First-principles data

We ran PET-OMat-S (machine-learned potential) on Mn₂CuAgO₄ (P6̄m2, No. 187) (remark: not the ground state) and found that its lowest zone-centre optic mode frequency (negative when imaginary) is -325.9 cm^-1.
When Ba2BiTaO6 (R-3) (+1% biaxial strain in the (10-10) plane) is calculated with DFT (r2SCAN), the lowest zone-centre optic mode frequency (negative when imaginary) is 50.02 cm^-1, the mean high-frequency relative permittivity is 5.144 and the directionally averaged long-wavelength refractive index is 2.268.
When Cu2In (C2/c) (+2.4% biaxial strain in the (010) plane, other dimensions held) is calculated with hybrid DFT (HSE06), the lowest zone-centre optic mode frequency (negative when imaginary) is 41.56 cm^-1.
When Ca2SnS3 (P-3m1) is calculated with DFT-PBEsol, the lowest zone-centre optic mode frequency (negative when imaginary) is 64.00 cm^-1, the mean high-frequency relative permittivity is 7.317 and the directionally averaged long-wavelength refractive index is 2.705.
We ran DFT-PBEsol on Pt₂SrBaGe₆ (Amm2, No. 38) (uniaxial strain ε = -1% along [001]) and found that its lowest zone-centre optic mode frequency (negative when imaginary) is 82.28 cm^-1.
When Zn₂CsRbP₂ (P3̄m1, No. 164) is calculated with DFT-PBEsol, the lowest zone-centre optic mode frequency (negative when imaginary) is 47.33 cm^-1.
When HfNiN₂ (I4₁/amd, No. 141) is calculated with DFT-PBEsol (remark: not the ground state; doubtful), the lowest zone-centre optic mode frequency (negative when imaginary) is 105.8 cm^-1.
We ran DFT (r2SCAN) on CdSiPBi (I2₁2₁2₁, No. 24) (uniaxial strain ε = -1.2% along [010]) and found that its lowest zone-centre optic mode frequency (negative when imaginary) is 35.96 cm^-1.
When Sr₂P₂O₇ (C2/m, No. 12) is calculated with r2SCAN+D4, the lowest zone-centre optic mode frequency (negative when imaginary) is 44.93 cm^-1, the mean high-frequency relative permittivity is 2.575 and the directionally averaged long-wavelength refractive index is 1.605.
When NiAs-type BaO ([11̄00] axis strained by +2.4%, remaining dimensions unchanged) is calculated with PET-OMat-S (machine-learned potential), the lowest zone-centre optic mode frequency (negative when imaginary) is 73.66 cm^-1.
We ran SevenNet-l3i5+D3(BJ) (machine-learned potential) on Cu2ZnGeS3Te (Cm) (+1.5% shear strain between [001] and [010]) and found that its lowest zone-centre optic mode frequency (negative when imaginary) is 59.17 cm^-1.
When Sn₂Si₂CGe₃ (Pmm2, No. 25) is calculated with DFT (r2SCAN), the lowest zone-centre optic mode frequency (negative when imaginary) is 54.70 cm^-1.
We ran PET-OMat-S (machine-learned potential) on Ga3AlN3Sb (Cm) (+2.4% biaxial strain in the (001) plane, other dimensions held) and found that its lowest zone-centre optic mode frequency (negative when imaginary) is 101.8 cm^-1.
When Ta2Ag (I4/mmm) is calculated with AM05, the lowest zone-centre optic mode frequency (negative when imaginary) is 89.91 cm^-1.
We ran DFT-PBEsol on BiNiLa (F4̄3m, No. 216) (+1.2% [001]/[110] shear strain) and found that its lowest zone-centre optic mode frequency (negative when imaginary) is 115.9 cm^-1.
When Si5C3Ge2 (I-4m2) (+1.6% biaxial strain in the (001) plane, other dimensions held) is calculated with DFT (r2SCAN), the lowest zone-centre optic mode frequency (negative when imaginary) is 91.49 cm^-1.
When SrSnN2 (I-42d) is calculated with DFT (r2SCAN), the lowest zone-centre optic mode frequency (negative when imaginary) is 113.0 cm^-1.
We ran SevenNet-l3i5 (machine-learned potential) on In₃V₂ (C2/m, No. 12) (remark: doubtful: it relaxed to a cell whose proportions differ from the given one's by over 8%) and found that its lowest zone-centre optic mode frequency (negative when imaginary) is 51.92 cm^-1.
When RbCaSbBr6 (P312) is calculated with HISS+SOC, the lowest zone-centre optic mode frequency (negative when imaginary) is 23.45 cm^-1.
We ran DFT-PBEsol on Sn₄CdO₅ (I4̄m2, No. 119) and found that its lowest zone-centre optic mode frequency (negative when imaginary) is -94.40 cm^-1.
We ran MACE-MPA-0 (machine-learned potential) on Mg₄SSeTe₂ (P3m1, No. 156) and found that its lowest zone-centre optic mode frequency (negative when imaginary) is 33.18 cm^-1.
When Os2O5 (C2/m) is calculated with DFT-PBEsol, the lowest zone-centre optic mode frequency (negative when imaginary) is 135.2 cm^-1.
When TlMgAsCl₆ (P312, No. 149) (in the MgTlSbCl₆ lattice) is calculated with DFT (r2SCAN), the lowest zone-centre optic mode frequency (negative when imaginary) is 19.59 cm^-1.
We ran MACE-MPA-0 (machine-learned potential) on Pb₄CGe₃ (P4̄m2, No. 115) ((001) plane strained biaxially by +3%, remaining dimensions unchanged) and found that its lowest zone-centre optic mode frequency (negative when imaginary) is 31.52 cm^-1.
We ran DFT-PBEsol on PbAu₃Sr₂ (R3̄m, No. 166) (in the Sr₂Au₃Ge lattice) and found that its lowest zone-centre optic mode frequency (negative when imaginary) is 41.21 cm^-1.
We ran r2SCAN+rVV10 on Mo₂SnS₅Se (Cm, No. 8) ((001) plane strained biaxially by -3%) and found that its lowest zone-centre optic mode frequency (negative when imaginary) is 79.44 cm^-1.
When ReRbCl₆ (R3̄, No. 148) ((101̄0) plane strained biaxially by -0.5%) is calculated with DFT (r2SCAN), the lowest zone-centre optic mode frequency (negative when imaginary) is 44.61 cm^-1.
When Pd5Hg (Cmmm) is calculated with PET-OMat-S (machine-learned potential), the lowest zone-centre optic mode frequency (negative when imaginary) is 93.54 cm^-1.
When Zn₂Mg₂La (C2/m, No. 12) is calculated with DFT-PBEsol, the lowest zone-centre optic mode frequency (negative when imaginary) is 91.00 cm^-1, the electron-phonon coupling parameter is 0.474 and the electronic mean free path at T = 300 K is 5.673 nm.
When EuMg₂As₂ (P3̄m1, No. 164) ((0001) plane strained biaxially by -1.5%) is calculated with DFT (r2SCAN), the lowest zone-centre optic mode frequency (negative when imaginary) is 100.1 cm^-1.
When As₄Se₃ (R3̄m, No. 166) is calculated with vdW-DF-cx, the lowest zone-centre optic mode frequency (negative when imaginary) is 34.78 cm^-1.
When Cd₂MgTe₃ (Cc, No. 9) is calculated with DFT-PBEsol, the lowest zone-centre optic mode frequency (negative when imaginary) is 29.13 cm^-1.